| Compound | Symmetry | Functional | Result |
|---|---|---|---|
| La3NiCu3 | Imm2 | DFT-r2SCAN | ε2 at 3 eV excluding the intraband (Drude) term 9.9; ε2 at 5 eV excluding the intraband (Drude) term 5.2 |
| Mg2PtZn6 | C2/m | DFT-r2SCAN | ε2 at 3 eV excluding the intraband (Drude) term 12; ε2 at 5 eV excluding the intraband (Drude) term 4.2 |
| Ta2Rh5Pt | Pbam | DFT-r2SCAN | ε2 at 3 eV excluding the intraband (Drude) term 40; ε2 at 5 eV excluding the intraband (Drude) term 10 |
| ScZrSnC | P63mc | DFT-r2SCAN | ε2 at 3 eV excluding the intraband (Drude) term 12; ε2 at 5 eV excluding the intraband (Drude) term 8.6 |
| LaIr | Cmcm | DFT-r2SCAN | ε2 at 0.5 eV excluding the intraband (Drude) term 38; ε2 at 0.75 eV excluding the intraband (Drude) term 44; ε2 at 1 eV excluding the intraband (Drude) term 45; ε2 at 1.25 eV excluding the intraband (Drude) term 38; ε2 at 1.5 eV excluding the intraband (Drude) term 38; ε2 at 2 eV excluding the intraband (Drude) term 34 |
| LaMg2Pt4Al | R-3m | DFT-r2SCAN | ε2 at 3 eV excluding the intraband (Drude) term 9.2; ε2 at 5 eV excluding the intraband (Drude) term 6.1 |
| NdRh2Si2 | I4/mmm | DFT-r2SCAN | ε2 at 3 eV excluding the intraband (Drude) term 11; ε2 at 5 eV excluding the intraband (Drude) term 7.3 |
| YZnSi | P-6m2 | DFT-r2SCAN | ε2 at 3 eV excluding the intraband (Drude) term 11; ε2 at 5 eV excluding the intraband (Drude) term 11 |
| TmAuIn | P-62m | DFT-r2SCAN | ε2 at 3 eV excluding the intraband (Drude) term 17; ε2 at 5 eV excluding the intraband (Drude) term 5.6 |
| RhIr3Al4 | I4/mmm | DFT-r2SCAN | ε2 at 0.5 eV excluding the intraband (Drude) term 25; ε2 at 0.75 eV excluding the intraband (Drude) term 27; ε2 at 1 eV excluding the intraband (Drude) term 27; ε2 at 1.25 eV excluding the intraband (Drude) term 24; ε2 at 1.5 eV excluding the intraband (Drude) term 20; ε2 at 2 eV excluding the intraband (Drude) term 15 |
| LaY2C6 | C2/m | DFT-r2SCAN | ε2 at 0.5 eV excluding the intraband (Drude) term 18; ε2 at 0.75 eV excluding the intraband (Drude) term 6.2; ε2 at 1 eV excluding the intraband (Drude) term 2.9; ε2 at 1.25 eV excluding the intraband (Drude) term 1.6; ε2 at 1.5 eV excluding the intraband (Drude) term 1.0; ε2 at 2 eV excluding the intraband (Drude) term 0.63 |
| Ti5Ru3 | P4/mmm | DFT-r2SCAN | ε2 at 0.5 eV excluding the intraband (Drude) term 63; ε2 at 0.75 eV excluding the intraband (Drude) term 33; ε2 at 1 eV excluding the intraband (Drude) term 23; ε2 at 1.25 eV excluding the intraband (Drude) term 26; ε2 at 1.5 eV excluding the intraband (Drude) term 29; ε2 at 2 eV excluding the intraband (Drude) term 35 |